{"formula": "Mg3NbRh4", "sg": "#139", "xc": "r²SCAN", "nearest neighbours (Mg–Rh) [Å]": 2.67, "nearest neighbours (Nb–Rh) [Å]": 2.67}
{"formula": "VWCr3", "sg": "Cmcm", "xc": "r²SCAN", "nearest neighbours (Cr–Cr) [Å]": 2.54, "nearest neighbours (W–Cr) [Å]": 2.56, "nearest neighbours (V–Cr) [Å]": 2.57}
{"formula": "Rb2AuI6", "sg": "#2", "xc": "r2SCAN+rVV10", "nearest neighbours (Au–I) [Å]": 2.65, "nearest neighbours (I–I) [Å]": 3.03, "nearest neighbours (Rb–I) [Å]": 3.63}
{"formula": "Hf3Mn8Al", "sg": "P3m1", "xc": "r²SCAN", "nearest neighbours (Mn–Mn) [Å]": 2.47, "nearest neighbours (Mn–Al) [Å]": 2.88, "nearest neighbours (Hf–Mn) [Å]": 2.91}
{"formula": "Cu7Zn2", "sg": "#189", "xc": "r²SCAN", "nearest neighbours (Cu–Zn) [Å]": 2.44, "nearest neighbours (Cu–Cu) [Å]": 2.47}
{"formula": "Ac2NpO6", "sg": "Pnnm", "xc": "r2SCAN+U", "nearest neighbours (Np–O) [Å]": 2.01, "nearest neighbours (Ac–O) [Å]": 2.45}
{"formula": "La2Al3Ge", "sg": "P-6m2", "xc": "r²SCAN", "nearest neighbours (Al–Al) [Å]": 2.52, "nearest neighbours (Al–Ge) [Å]": 2.52, "nearest neighbours (La–Al) [Å]": 3.37}
{"formula": "BH3Se", "sg": "#26", "xc": "r2SCAN+rVV10", "nearest neighbours (B–H) [Å]": 1.20, "nearest neighbours (H–Se) [Å]": 1.47}
{"formula": "Sn3S2Br2", "sg": "#12", "xc": "r2SCAN+rVV10", "nearest neighbours (Sn–S) [Å]": 2.66, "nearest neighbours (Sn–Br) [Å]": 2.95}
{"formula": "CsMgTiF6", "sg": "Imma", "xc": "r2SCAN+U", "nearest neighbours (Mg–F) [Å]": 1.94, "nearest neighbours (Ti–F) [Å]": 1.95, "nearest neighbours (Cs–F) [Å]": 3.09}
{"formula": "CaAg3Au2", "sg": "#12", "xc": "r²SCAN", "nearest neighbours (Ag–Ag) [Å]": 2.78, "nearest neighbours (Ag–Au) [Å]": 2.78, "nearest neighbours (Au–Au) [Å]": 2.78, "nearest neighbours (Ca–Au) [Å]": 3.05}
{"formula": "Ca3Ag3Zn8", "sg": "#71", "xc": "r²SCAN", "nearest neighbours (Zn–Zn) [Å]": 2.56, "nearest neighbours (Ag–Zn) [Å]": 2.65, "nearest neighbours (Ca–Zn) [Å]": 3.06}